Calculations on C3H5N3O2 [No. 33] with r²SCAN+rVV10 yield an electron mass parallel to the c-axis of 2.9 m_e, a me* along b of 11 m_e and an a-axis electron effective mass of 34 m_e.